HSE06 on r2SCAN+rVV10 geometries run on rock salt Al0.75Sc0.25N with Mg on 4.17% of the cation sites and O on 4.17% of the anion sites, stress-free, one quasi-random Al34Sc12Mg2N46O2 cell (remark: not checked against measurements) finished: VBM relative to wurtzite, aligned at the anions = 0.82 eV, CBO with respect to the wurtzite phase (anion-aligned, positive if higher than in wurtzite) = -0.58 eV
HSE06 on r2SCAN+rVV10 geometries run on Al0.67Sc0.33N in the flat-layer P6_3/mmc-type hexagonal structure (planarity imposed), 16.7% of cation sites occupied by B, zero external stress, random alloy modelled by one Al24Sc16B8N48 SQS (remark: not checked against measurements) finished: VBM relative to wurtzite, aligned at the anions = 0.75 eV, CBO with respect to the wurtzite phase (anion-aligned, positive if higher than in wurtzite) = -0.26 eV
HSE06 on r2SCAN+rVV10 geometries run on layered hexagonal (held flat) ZnO with uncompensated vacancies on 4.17% of the O sites, Zn48O46 cell at its equilibrium lattice parameters (remark: not checked against measurements) finished: VBM relative to wurtzite, aligned at the anions = 0.53 eV, CBO with respect to the wurtzite phase (anion-aligned, positive if higher than in wurtzite) = 0.13 eV
HSE06 on r2SCAN+rVV10 geometries run on layered hexagonal phase of GaN containing magnesium at 4.17% and hafnium at 4.17% of the cation sites, constrained to stay flat, zero external stress, random alloy modelled by one Ga44Mg2Hf2N48 SQS (remark: not checked against measurements) finished: VBM relative to wurtzite, aligned at the anions = 0.57 eV, CBO with respect to the wurtzite phase (anion-aligned, positive if higher than in wurtzite) = -0.01 eV